Pd₃Pt in I4/mmm | DFT-PBEsol | density of states within about 0.4 eV of the Fermi level 1.653 states/eV per atom
B₇N₅P₂ in R3m, substitutional tellurium on the phosphorus site (site 1 of 2), 25% Te doping | TASK | density of states within about 0.4 eV of the Fermi level 0.070 states/eV per atom
NiPdCo₄Fe₆ in P4mm | DFT (r2SCAN) | density of states within about 0.4 eV of the Fermi level 0.609 states/eV per atom | spin polarisation near the Fermi level -58.76 % | largest spin moment on one atom 3.096 μB
PtLa₂Ba in R3̄m | hybrid DFT (HSE06) | density of states within about 0.4 eV of the Fermi level 1.282 states/eV per atom
TaHf₅C₂ in P3m1, neutral vacant carbon site (next to 6 Hf), 32-atom supercell | DFT (r2SCAN) | density of states within about 0.4 eV of the Fermi level 0.747 states/eV per atom
Ga₃CuPd₄La₂ in P4̄m2, neutral gallium-on-palladium antisite (site 2 of 3), 30-atom supercell | DFT-PBEsol | density of states within about 0.4 eV of the Fermi level 0.607 states/eV per atom
PtCaGe in P31m, neutral platinum interstitial, 27-atom supercell | HSE12s | density of states within about 0.4 eV of the Fermi level 0.269 states/eV per atom
GaIn₆N₂As₅ in Cm | BEEF-vdW | density of states within about 0.4 eV of the Fermi level 0.113 states/eV per atom
Cr₃W₁₃ in Amm2 | SG4 | density of states within about 0.4 eV of the Fermi level 0.599 states/eV per atom
Al₂Ti in Pmmn | DFT (LDA) | density of states within about 0.4 eV of the Fermi level 0.746 states/eV per atom
Al₆Ni₅Pt in P4/mmm | hybrid DFT (HSE06) | density of states within about 0.4 eV of the Fermi level 0.292 states/eV per atom
AuSeO₄ in I4̄ | BLYP (remark: doubtful: the average over energy may be far from the value at the Fermi level itself, and can even change the other way) | density of states within about 0.4 eV of the Fermi level 0.465 states/eV per atom
ZrY₃O in R3̄m | r2SCAN-L | density of states within about 0.4 eV of the Fermi level 1.201 states/eV per atom
Ni₄Pd₃Ge₄ in Imm2 | DFT-PBEsol | density of states within about 0.4 eV of the Fermi level 0.435 states/eV per atom
WTaSe₃Te in P3m1, neutral selenium-on-tantalum antisite (next to 6 Se), 36-atom supercell | hybrid DFT (HSE06) (remark: doubtful: the cells may differ in a second way, such as a distortion that only some of them made, so their differences needn't come from the stated change) | density of states within about 0.4 eV of the Fermi level 0.152 states/eV per atom
Ti2Co3Ni in R-3m | HSE12 (remark: doubtful: the cells may be in different spin or electronic states, so their differences needn't come from the stated change) | density of states within about 0.4 eV of the Fermi level 0.744 states/eV per atom
Al₅CoNb in P4/mmm, neutral vacant cobalt site, 28-atom supercell | DFT-PBEsol | density of states within about 0.4 eV of the Fermi level 0.518 states/eV per atom
CoRhTi₄ in P4/mmm | DFT (LDA) | density of states within about 0.4 eV of the Fermi level 0.844 states/eV per atom
TaS₂ in R3̄m, substitutional oxygen on the sulfur site (site 1 of 2), 1/16 substitution | r2SCAN+D3(BJ) | density of states within about 0.4 eV of the Fermi level 0.447 states/eV per atom
AlCu₅P in P4/mmm, neutral vacant copper site (12-fold site), 28-atom supercell | DFT-PBEsol | density of states within about 0.4 eV of the Fermi level 0.326 states/eV per atom
Pt₃LaB in P4mm | r2SCAN+SOC | density of states within about 0.4 eV of the Fermi level 0.172 states/eV per atom
TaRu5Al4 in P4/mmm, Mn substituting for Ru (next to 4 Al, 6 Ru and 4 Ta), 1 in 20 | DFT-PBEsol | density of states within about 0.4 eV of the Fermi level 0.607 states/eV per atom
cubic NbBaO₃, substitutional germanium on the niobium site, 1/8 substitution | hybrid DFT (HSE06) (remark: doubtful) | density of states within about 0.4 eV of the Fermi level 0.218 states/eV per atom
SnHgLa₄Ag₂ in Pmmm, substitutional cadmium on the silver site (site 2 of 2), 25% Cd doping | HISS | density of states within about 0.4 eV of the Fermi level 0.752 states/eV per atom